Compound	Case	Theory	Remark	log10 of the probability of reaction per impinging gas molecule at 300 °C, provided the layer does not block it
the reaction HCOOH* → COOH* + H* on Ru(0001) precovered with 1.3 dmpd per nm²	1.59 nm² cell, dmpd: 2,4-dimethylpentadienyl	harmonic transition-state theory on rev-vdW-DF2	this method missed its lab check on clean surfaces' barriers; the saddle has no imaginary mode on a rigid slab; any barrier to entering the layer is left out	-0.2
Rh(CH₂CHCH₂)(CO)₂* → Rh(CH₂CHCH)(CO)₂* + H* on Rh(111) already carrying 7.9 × 10¹⁴ O adatoms/cm²	cell cross-section 1.01 nm^2	harmonic transition-state theory on rev-vdW-DF2	this method missed its lab check on clean surfaces' barriers; the barrier may be too high, as the path starts above the reactants' lowest state; the layer rearranges into a higher form than its reference, and a lower one may exist; the search may have missed a lower arrangement of the layer; may be too fast, as any rise to the separated fragments isn't counted	-1.3